{"compound": "Rb2CuVO4", "space_group": "F-43m", "method": "DFT (r2SCAN)", "E_form [eV/atom]": -1.9}
{"compound": "CaMgTe2", "space_group": "R-3m", "method": "DFT (r2SCAN)", "E_form [eV/atom]": -1.4}